Computed values

(311)-oriented Pd3In surface in Pm-3m, thickness t = 7.2 Å | GGA-PBEsol | surface energy σ 1.64 J m-2
ZnInAsSe in R3m, (11-20) surface, 12.5 Å film | HISS (remark: doubtful: it includes the strain energy of another functional's geometry) | surface energy σ 0.48 J m-2
(001)-oriented LiO2 surface in Pbca, thickness t = 11.0 Å | PBEsol+D3(BJ) (remark: doubtful: it includes the strain energy of another functional's geometry) | surface energy σ 0.64 J m-2
Be2SeTe in I-42d, (110) surface, 9.5 Å film | GGA-PBEsol | surface energy σ 0.55 J m-2
(11-20)-oriented ZnAl4As4Se surface in R3m, thickness t = 8.0 Å | GGA-PBEsol | surface energy σ 0.72 J m-2
LiNi2Si in Fm-3m, (110) surface, 3.9 Å film | PET-MAD-S 1.6 (machine-learned potential) | surface energy σ 1.29 J m-2
(100)-oriented GaSb surface in I-4m2, thickness t = 10.9 Å | GGA-PBEsol | surface energy σ 0.39 J m-2
(100)-oriented Nb8In surface in I4/mmm, thickness t = 19.7 Å | GGA-PBEsol | surface energy σ 2.72 J m-2
(11-20)-oriented InAl2PSb2 surface in P3m1, thickness t = 10.7 Å | HSE | surface energy σ 0.42 J m-2
TaNb8 in I4/mmm, (100) surface, 14.7 Å film | r²SCAN | surface energy σ 2.43 J m-2
RuRh4 in R-3m, (10-11) surface, 4.6 Å film | PET-OMat-S (machine-learned potential) | surface energy σ 2.39 J m-2
(010)-oriented MgCdSSe surface in Cm, thickness t = 10.4 Å | vdW-DF-cx (remark: doubtful: it includes the strain energy of another functional's geometry) | surface energy σ 0.52 J m-2
V4W3 in I4/mmm, (101) surface, 9.1 Å film | PET-OMAD-S (machine-learned potential) | surface energy σ 3.38 J m-2
(11-20)-oriented BaPdAs surface in P-6m2, thickness t = 8.6 Å | rev-vdW-DF2 | surface energy σ 0.91 J m-2
(110)-oriented ordered PbSe0.5Te0.5 surface in Pmn21, thickness t = 12.6 Å | SevenNet-l3i5 (machine-learned potential) | surface energy σ 0.24 J m-2
(110)-oriented HfCrRuAl surface in F-43m, thickness t = 19.8 Å | GGA-PBEsol | surface energy σ 2.47 J m-2